DFT-LDA predicts that cubic BAl₃N₄ (P4̄3m) has a calculated widest gap near the Fermi level of 3.290 eV and a calculated gap between filled and empty levels of 3.290 eV.